Within PBEsol, interfacial Cu at coincident Ru(0001)/TaN(0001) (WC type, N-terminated) (A = 1.01 nm² per solute, coincidence lattice of 16:13 surface meshes, azimuthal rotation 13.9°, TaN strained by 2.2% and 2.2%) (remark: not checked against measurements; an idealized interface, with no sites tried inside the TaN) is found to have a segregation energy from a substitutional site in bulk Ru (negative if bound) (most stable site) of -0.86 eV.

Within RPBE, zirconium at the coincidence interface joining Ru(0001) to β-Si₃N₄(0001) (A = 1.58 nm² per solute, coincidence lattice of 25:3 surface meshes, azimuthal rotation 30°, Si₃N₄ strained by 2.6% and 2.6%) (remark: not checked against measurements; an idealized interface, with no sites tried inside the Si3N4) is found to have a segregation energy from a substitutional site in bulk Ru (negative if bound) (most stable site) of -1.99 eV.

Ta at the (112̄4)[11̄00] symmetric tilt grain boundary of hcp Ru (1 solute atom per 0.65 nm²) was studied in PBEsol (remark: the same calculation in r2SCAN missed its lab check), where its segregation energy from a substitutional site in bulk Ru (negative if bound) (most stable site) equals -0.52 eV.

P at the coincidence interface of Ru(0001) with O-terminated α-quartz SiO2(0001) (one solute atom per 0.82 nm², matched at 13:4 surface cells, rotated by 13.9°, SiO2 strained by -0.9% and -0.9%) was studied in PBEsol (remark: not checked against measurements; an idealized interface, with no sites tried inside the SiO2), where its segregation energy from a substitutional site in bulk Ru (negative if bound) (most stable site) equals -1.86 eV.

Within PBEsol, Cu at the coincidence interface of Ru(0001) with N-terminated TiN(111) (one solute atom per 1.01 nm², matched at 16:13 surface cells, rotated by 13.9°, TiN strained by 0.3% and 0.3%) (remark: not checked against measurements; an idealized interface, with no sites tried inside the TiN) is found to have a segregation energy from a substitutional site in bulk Ru (negative if bound) (most stable site) of -0.70 eV.

chlorine segregated at the Ru(0001)∥Si-terminated 3C-SiC(111) coincidence interface (A = 0.76 nm² per solute, coincidence lattice of 4:3 surface meshes, azimuthal rotation 30°, SiC strained by 1.4% and 1.4%) was studied in r²SCAN (remark: not checked against measurements; an idealized interface, with no sites tried inside the SiC), where its segregation energy from a substitutional site in bulk Ru (negative if bound) (most stable site) equals -2.01 eV.